First-principles data

the reaction CF2C(O)CC(CF)O* → CC(O)CC(CF2)O* + F* on Al/Cu-terminated η2-CuAl(001) (axes b < c < a); rev-vdW-DF2 (remark: this method missed its lab check; no saddle, as the path falls straight to the products); peak energy of the proposed reaction pathway with respect to the adsorbed reactant: 0.06 eV
decomposition of SiH3CH3* to CH3* + SiH3* on acac-covered Co/Si-terminated CoSi(100) at 2.6 acac/nm², 1.56 nm² cell, acac: acetylacetonate; rev-vdW-DF2 (remark: this method missed its lab check on clean surfaces' barriers; no saddle, and the path may rise further); peak energy of the proposed reaction pathway with respect to the adsorbed reactant: 1.16 eV; proposed-path E_max relative to infinitely separated product adsorbates: 0.54 eV; apparent barrier along the proposed path, referenced to the gas-phase reactant: 0.81 eV
cleavage of TaCl5* into TaCl4* + Cl* on a TaSi2(10-12) slab terminated by Si and pre-covered by 3.9 N(CH3)2 per nm², in-plane cell area 1.53 nm²; optB88-vdW//rev-vdW-DF2 (remark: the same calculation in rev-vdW-DF2 missed its lab check on clean surfaces' barriers; the layer rearranges into a higher form than its reference, and a lower one may exist; the barrier may be far too high, as the top wasn't joined to the reactant; no saddle, as the path falls straight to the products); peak energy of the proposed reaction pathway with respect to the adsorbed reactant: 1.45 eV; apparent barrier along the proposed path, referenced to the gas-phase reactant: 0.56 eV
elementary step N2O* → N2* + O* over Mo(110) in the presence of 1.7 adsorbed PhEt molecules per nm², 1.75 nm² cell, PhEt: ethylbenzene; rev-vdW-DF2 (remark: this method missed its lab check on clean surfaces' barriers; it may split as it lands; the layer rearranges into a higher form than its reference, and a lower one may exist; the search may have missed a lower arrangement of the layer; no saddle was found on the path); peak energy of the proposed reaction pathway with respect to the adsorbed reactant: 0.11 eV